DFT results

PBEsol+SOC predicts that tetragonal ZrGeSb (P4/nmm) has a Tc with μ* = 0.10 of 0.14 K and a Tc with μ* = 0.16 of 0.00 K.
r2SCAN gives orthorhombic Ta4NbRh intermetallic (Cmmm) a Tc with μ* = 0.10 of 0.00 K and a Tc with μ* = 0.16 of 0.00 K.
r2SCAN gives Sc2Ir5P2 (P4/mmm) a Tc with μ* = 0.10 of 0.00 K and a Tc with μ* = 0.16 of 0.00 K.
PBEsol+SOC predicts that hcp osmium has a Tc with μ* = 0.10 of 0.99 K and a Tc with μ* = 0.16 of 0.14 K.
r2SCAN gives Pt7Cu (Fm-3m) a Tc with μ* = 0.10 of 1.0 K and a Tc with μ* = 0.16 of 0.24 K.
PBEsol+SOC predicts that hexagonal hafnium aluminum tin carbide Hf4AlSnC2 (P-6m2) has a Tc with μ* = 0.10 of 0.00 K and a Tc with μ* = 0.16 of 0.00 K.
r2SCAN gives TiP-type hafnium phosphide (P6_3/mmc) a Tc with μ* = 0.10 of 0.00 K and a Tc with μ* = 0.16 of 0.00 K.
r2SCAN gives B33 HfPt (Cmcm) a Tc with μ* = 0.10 of 0.00 K and a Tc with μ* = 0.16 of 0.00 K.